Computed values

## CdCr$_2$Se$_4$ [I4$_1$/amd], Cd-site Fe (FeCd), 1 in every 4 substituted
r²SCAN results
lattice parameter along the a axis: 7.607 Å
cell length c: 10.73 Å
average distance from the impurity site to the 4 nearest atoms: 2.472 Å
change in average atomic volume: -1.728 %

## TaNbCo4 [F-43m], Hf substituting for Ta, 1 in 4
GGA-PBEsol results
lattice parameter along the a axis: 6.671 Å
average distance from the impurity site to the 16 nearest atoms: 2.822 Å
change in average atomic volume: 0.820 %

## Zn$_9$Te$_8$Cl [Cm], two dopants in close proximity
GGA-PBE results
remark: doubtful: it includes the strain energy of another functional's geometry
pair interaction energy (negative = attractive): -1.586 eV

## Ga$_2$Al$_2$NAs$_3$ [Cm]
LDA results
calculated E$_{gap}$: 0.32 eV

## In$_2$GaAlO$_6$ [P$\bar{6}$m2], Al-site Ge (GeAl), 1 in every 4 substituted
PET-OMat-S (machine-learned potential) results
energy of substitution: 4.19 eV

## Ca3SnTe4 [Pm-3m]
PET-MAD-S 1.6 (machine-learned potential) results
formation energy from the elements: -1.52 eV atom⁻¹

## In$_2$GaAlP$_4$ [Pmm2]
GGA-PBE results
average volume per atom: 23.5 Å³/atom

## Li$_2$LuCl$_5$(1 0 0) surface [I4/m], 4.0 Å thin film
GGA-PBE results
EA: 4.69 eV

## CdZn$_2$SeTe$_2$ [P3m1]
Stillinger-Weber (force field) results
average volume per atom: 28.0 Å³/atom

## Co$_3$Si(0001) surface [P6$_3$/mmc], 7.8 Å thin film
GGA-PBEsol results
specific surface energy: 2.58 J/m2

## 3C-SiC [F-43m]
mBJ results
calculated largest spacing between adjacent energy levels near the Fermi level: 2.360 eV
calculated highest occupied to lowest unoccupied eigenvalue gap: 2.360 eV
measured: band gap 2.4 eV (beta)

## W$_2$Mo [P$\bar{3}$m1], neutral Mo vacancy (VMo), Mo-rich limit, 27-atom supercell
GGA-PBEsol results
ΔE$_f$: 3.38 eV